Computed values

Within PBE, Heusler MnRh2Sn in Fm-3m is found to have a mean density of states in a window of roughly ±0.2 eV centred on EF of 0.481 states/eV per atom, a mean carrier speed at the Fermi energy of 4.265 10⁵ m/s, a spin polarisation of the electronic states near the Fermi level of 13.56 %, a GH of 37.40 GPa, an E_Hill of 104.6 GPa and an elastic tensor component C11 of 180.4 GPa.

Within WC, ferrite (Fe) is found to have a mean density of states in a window of roughly ±0.2 eV centred on EF of 0.931 states/eV per atom, a mean carrier speed at the Fermi energy of 4.101 10⁵ m/s, a spin polarisation of the electronic states near the Fermi level of 47.61 % and a maximum atom-resolved spin moment of 2.193 Bohr magnetons. When Fe (Im-3m) is measured, the ordered moment is 2.175 μB (α, for Fe, 300 K, spin moment).

Within PBE, CNNb2 in P4/nmm (+3% [001] uniaxial strain) is found to have a mean density of states in a window of roughly ±0.2 eV centred on EF of 0.460 states/eV per atom, a strain energy per atom of 14.97 meV atom⁻¹ and a σ (uniaxial, tension positive) of 13.83 GPa.

Sc2HfNbAg4 in Pmm2 was studied in PBE, where its mean density of states in a window of roughly ±0.2 eV centred on EF equals 0.977 states/eV per atom.

Within PBEsol, the Fe-Co-Mn-Ni compound FeCoMnNi in Pmmm (+1% [100] uniaxial strain) is found to have a mean density of states in a window of roughly ±0.2 eV centred on EF of 1.405 states/eV per atom, a mean carrier speed at the Fermi energy of 2.517 10⁵ m/s, a spin polarisation of the electronic states near the Fermi level of 37.71 %, a maximum atom-resolved spin moment of 1.648 Bohr magnetons, a strain energy per atom of 0.688 meV atom⁻¹ and a σ (uniaxial, tension positive) of 2.017 GPa.

the Fe-Co-Pt-Ni compound FeCoPtNi in Pmmm (+1.6% biaxial strain parallel to (010)) was studied in optB88-vdW, where its mean density of states in a window of roughly ±0.2 eV centred on EF equals 0.746 states/eV per atom, its mean carrier speed at the Fermi energy equals 3.533 10⁵ m/s, its spin polarisation of the electronic states near the Fermi level equals -50.60 %, its maximum atom-resolved spin moment equals 2.946 Bohr magnetons, its strain energy per atom equals 3.483 meV atom⁻¹ and its average in-plane stress (tensile positive) equals 2.857 GPa.

indium telluride (InTe) in C2/m (at a pressure of 1.5 GPa) was studied in r2SCAN+D3(BJ), where its mean density of states in a window of roughly ±0.2 eV centred on EF equals 0.250 states/eV per atom and its mean carrier speed at the Fermi energy equals 6.094 10⁵ m/s.

cobalt nickel germanide (Co3NiGe4) in R3 (-0.8% biaxial strain parallel to (0001)) was studied in BLYP (remark: doubtful: the k-mesh, or the interpolation on it, may be too coarse), where its mean density of states in a window of roughly ±0.2 eV centred on EF equals 0.482 states/eV per atom.

Within PBE, the Fe-Co-Pt-Ni compound Fe4Co2PtNi in C2/m (-2% biaxial strain parallel to (001)) is found to have a mean density of states in a window of roughly ±0.2 eV centred on EF of 0.870 states/eV per atom, a spin polarisation of the electronic states near the Fermi level of -55.01 %, a maximum atom-resolved spin moment of 2.630 Bohr magnetons, a strain energy per atom of 13.62 meV atom⁻¹ and an average in-plane stress (tensile positive) of -9.196 GPa.

Within PBEsol, Ca3Ce3Sn2 in Pmmm is found to have a mean density of states in a window of roughly ±0.2 eV centred on EF of 2.466 states/eV per atom, a spin polarisation of the electronic states near the Fermi level of 53.47 % and a maximum atom-resolved spin moment of 0.972 Bohr magnetons.

Within r²SCAN, the Ni-Ag-Sn compound Ni3Ag3Sn2 in P4mm (at a pressure of 6 GPa) is found to have a mean density of states in a window of roughly ±0.2 eV centred on EF of 0.513 states/eV per atom.

Within PBE, GeNi3PtSi3 in Pm (+2% biaxial strain parallel to (001)) is found to have a mean density of states in a window of roughly ±0.2 eV centred on EF of 0.277 states/eV per atom.

chromium iron telluride (CrFeTe2) in P-3m1 was studied in PBE, where its mean density of states in a window of roughly ±0.2 eV centred on EF equals 0.454 states/eV per atom, its mean carrier speed at the Fermi energy equals 3.966 10⁵ m/s, its spin polarisation of the electronic states near the Fermi level equals 74.07 % and its maximum atom-resolved spin moment equals 2.996 Bohr magnetons.

rammelsbergite (As2Ni) in Pnnm (+3.6% [010] uniaxial strain) was studied in PBEsol, where its mean density of states in a window of roughly ±0.2 eV centred on EF equals 0.423 states/eV per atom, its strain energy per atom equals 13.66 meV atom⁻¹ and its σ (uniaxial, tension positive) equals 7.410 GPa.

Within r²SCAN, HgSb2Si in R3m is found to have a mean density of states in a window of roughly ±0.2 eV centred on EF of 0.319 states/eV per atom.

Within r²SCAN, L10 PtZn (+1% biaxial strain parallel to (001)) is found to have a mean density of states in a window of roughly ±0.2 eV centred on EF of 0.202 states/eV per atom and a mean carrier speed at the Fermi energy of 11.73 10⁵ m/s.

Within r²SCAN, α-Sr2VO4 in I4/mmm (-1.5% biaxial strain in the (110) plane) is found to have a mean density of states in a window of roughly ±0.2 eV centred on EF of 0.284 states/eV per atom, a spin polarisation of the electronic states near the Fermi level of 95.16 %, a maximum atom-resolved spin moment of 0.985 Bohr magnetons, a strain energy per atom of 5.843 meV atom⁻¹ and an average in-plane stress (tensile positive) of -4.539 GPa.

GeIrNi3Si3 in Pm (+1.5% biaxial strain parallel to (001)) was studied in revPBE, where its mean density of states in a window of roughly ±0.2 eV centred on EF equals 0.292 states/eV per atom.

Within PBE, BGa3In in Pm-3m is found to have a mean density of states in a window of roughly ±0.2 eV centred on EF of 0.486 states/eV per atom.

YZrRh4 in F-43m (at 15 GPa) was studied in PBEsol, where its mean density of states in a window of roughly ±0.2 eV centred on EF equals 0.650 states/eV per atom.

hafnium zirconium nitride (Hf4ZrN5) in Immm was studied in PBE, where its mean density of states in a window of roughly ±0.2 eV centred on EF equals 0.300 states/eV per atom.

Within PBEsol, the W-Ru-Cu-Al compound WRuCuAl in Pmmm is found to have a mean density of states in a window of roughly ±0.2 eV centred on EF of 0.479 states/eV per atom and a mean carrier speed at the Fermi energy of 5.055 10⁵ m/s.

AsBGaSb in Pmm2 was studied in PBEsol+D3(BJ) (remark: doubtful), where its mean density of states in a window of roughly ±0.2 eV centred on EF equals 0.059 states/eV per atom.

GeSiTiZr in Pmmm (+1% [001] uniaxial strain) was studied in PBE, where its mean density of states in a window of roughly ±0.2 eV centred on EF equals 0.539 states/eV per atom, its mean carrier speed at the Fermi energy equals 3.487 10⁵ m/s, its strain energy per atom equals 0.377 meV atom⁻¹ and its σ (uniaxial, tension positive) equals 0.657 GPa.

BaO2PbS in P4/mmm was studied in r²SCAN (remark: doubtful), where its mean density of states in a window of roughly ±0.2 eV centred on EF equals 0.239 states/eV per atom.

the Pd-Co-Ni compound PdCoNi6 in R-3m was studied in PBEsol, where its mean density of states in a window of roughly ±0.2 eV centred on EF equals 1.541 states/eV per atom, its spin polarisation of the electronic states near the Fermi level equals -70.55 % and its maximum atom-resolved spin moment equals 1.885 Bohr magnetons.

Within LDA, MnNiSb2S6 in C2 is found to have a mean density of states in a window of roughly ±0.2 eV centred on EF of 0.606 states/eV per atom, a spin polarisation of the electronic states near the Fermi level of -6.86 % and a maximum atom-resolved spin moment of 2.060 Bohr magnetons.

anatase O2V (using the TiO2 cell parameters) was studied in PBEsol, where its mean density of states in a window of roughly ±0.2 eV centred on EF equals 0.733 states/eV per atom, its spin polarisation of the electronic states near the Fermi level equals 99.96 % and its maximum atom-resolved spin moment equals 1.283 Bohr magnetons.

Ag5NiSn2 in Pmm2 (at 9 GPa) was studied in LDA, where its mean density of states in a window of roughly ±0.2 eV centred on EF equals 0.319 states/eV per atom.

Within r²SCAN, the Mo-Ir compound MoIr in P-6m2 is found to have a mean density of states in a window of roughly ±0.2 eV centred on EF of 0.735 states/eV per atom and a mean carrier speed at the Fermi energy of 6.091 10⁵ m/s.

the Ag-Cu-Sn compound AgCu5Sn2 in Pm was studied in PBE, where its mean density of states in a window of roughly ±0.2 eV centred on EF equals 0.264 states/eV per atom.

Within RPBE+D3, the Li-Au-Ag-Sn compound Li2AuAgSn2 in P-6m2 (+2% biaxial strain parallel to (0001)) is found to have a mean density of states in a window of roughly ±0.2 eV centred on EF of 0.292 states/eV per atom, a strain energy per atom of 7.137 meV atom⁻¹ and an average in-plane stress (tensile positive) of 2.503 GPa.